Simulation summary

HSE06 predicts that Hg2Zn5S7 (I-4m2) (-3% biaxial strain in the (001) plane, other dimensions held) has a calculated band gap of 1.84 eV.